Cs4MgBi2 [R-3m] by r2SCAN+rVV10 → D$_{calc}$ 4.01 g/cm3, signed distance to the hull of all other phases (positive above) 79 meV/atom, cohesive energy (E$_{coh}$) 1.94 eV per atom
KCoO2 [I-42d] by r2SCAN+U → D$_{calc}$ 3.45 g/cm3; vs measured: KCoO2 (tetragonal, P4/nmm): density 3.65 g/cm³ (powder, directly measured, not X-ray density)
TmCuSn [P63mc] by GGA-PBE → D$_{calc}$ 9.20 g/cm3, signed distance to the hull of all other phases (positive above) -88 meV/atom, DOS at the Fermi level 0.14 per eV per atom
RbMnFeS3 [C2/m] by r2SCAN+rVV10 → D$_{calc}$ 3.39 g/cm3, cohesive energy (E$_{coh}$) 4.11 eV per atom